DFT-HSE06 run on tetragonal ZrO2 [P42/nmc, tetragonal], selenium on the oxygen site (SeO) (remark: this charge state isn't settled) finished: r_min(Se–O), charge state q = +6 = 1.72 Å, off-center displacement of Se (charge state +6) = 1.95 Å, r_min(Se–O), charge state q = +2 = 1.83 Å, off-center displacement of Se (charge state +2) = 0.42 Å, r_min(Se–Zr), charge state q = 0 = 2.47 Å, off-center displacement of Se (charge state 0) = 0.34 Å
DD-RSH-CAM run on orthorhombic HfO2 [Pca21, orthorhombic], selenium on the oxygen site (SeO), site 4a, local environment Hf: 3, O: 1, mean bond length at the site 2.21 Å (remark: this charge state isn't settled) finished: r_min(Se–O), charge state q = +4 = 1.75 Å, off-center displacement of Se (charge state +4) = 1.31 Å, r_min(Se–O), charge state q = +2 = 1.84 Å, off-center displacement of Se (charge state +2) = 0.17 Å, r_min(Se–Hf), charge state q = 0 = 2.42 Å, off-center displacement of Se (charge state 0) = 0.46 Å